Computed values

ωB97M-V/C-PCM//B3LYP-D4 run on aqueous In(OH)F(H₂O)-NHIn(OH)₂(H₂O) + HF reaction (In–N cleavage, InN cluster model), pathway with the entering group first bound to the metal, at 1 M etchant with 3 more explicit waters (remark: this method missed its lab check; the metal has fewer neighbors than in many solids, so may react far more easily than its film; the metal may hold too few waters; ωB97M-V's barriers on metals are below measured ones; forms with a further bridge, which can be much lower, were left out) finished: Gibbs energy barrier at 25 °C (largest rise from the reactants or any minimum reached first) = 55.9 kJ/mol, log10 of the Eyring rate per bond in s⁻¹ (25 °C, 1 mol/L of etchant) = 3.0
r2SCAN-D4/SMD//B3LYP-D4 run on Ge-Si bond oxidation in an aqueous medium with HO₂⁻ as the oxidant (SiGe represented by a GeH(GeH₃)(SiH₃)-SiH₃ cluster), 3 more waters included explicitly, 1 mol dm⁻³ etchant, oxidation proceeds stepwise (remark: this method missed its lab check; ωB97M-V's barriers for Ge and SiGe are far above those from measured etch rates) finished: Gibbs energy barrier at 25 °C (largest rise from the reactants or any minimum reached first) = 34.1 kJ/mol, log10 of the Eyring rate per bond in s⁻¹ (25 °C, 1 mol/L of etchant) = 6.8
ωB97M-V/C-PCM//B3LYP-D4 run on H₃O⁺-assisted cleavage of the B–O bond by HF in water for the B(OH)₂-OB(OH)₂ cluster model of B₂O₃, 3 more waters included explicitly, 1 mol dm⁻³ etchant with its components already associated, proceeds associatively (remark: this method missed its lab check) finished: Gibbs energy barrier at 25 °C (largest rise from the reactants or any minimum reached first) = 54.9 kJ/mol, log10 of the Eyring rate per bond in s⁻¹ (25 °C, 1 mol/L of preassociated etchant) = 3.2
LC-ωPBE-D3(BJ)/SMD//B3LYP-D4 run on oxidation of SiH(SiH₃)₂-SiH₃ (a cluster analogue of silicon) at its Si-Si linkage by H₂O₂ plus NH₃ in aqueous media, multi-step oxidation pathway, 3 extra explicit waters, 1 mol L⁻¹ pre-associated etchant (remark: this method missed its lab check) finished: Gibbs energy barrier at 25 °C (largest rise from the reactants or any minimum reached first) = 114.4 kJ/mol, log10 of the Eyring rate per bond in s⁻¹ (25 °C, 1 mol/L of preassociated etchant) = -7.3